Computed values

With DFT (PBEsol), we obtain for the band of the Ge-O stretch of OH bonded to Ge (mixed with the torsion of OH bonded to Ge; one mode per cell) at the reacting site after the step Ge-O-H* + HfCl4 → Ge-O-HfCl3* + HCl (earlier: GeCl4 binds at O-H and loses Cl as HCl, then H2O replaces the grafted group's Cl with OH, releasing HCl (three times)) on low-cristobalite SiO2(101) (single-silanol coverage: 4.9 nm⁻²) (1.6 nm² cell) (remark: the product may have lower forms) a ⟨d⟩ of the stretching bonds of 1.739 angstrom.